Computed values

Compound, Symmetry, Theory, Result
V5Te4, C2/m, r²SCAN, shear modulus 37.4 GPa; Young's modulus 90.5 GPa; Poisson ratio 0.21; density 6.42 g/cm³; hydrostatic bulk modulus 50.5 GPa; universal anisotropy index 0.60
tetragonal Ru4V3Sc, P4/mmm, r²SCAN, volume 14 Å³/atom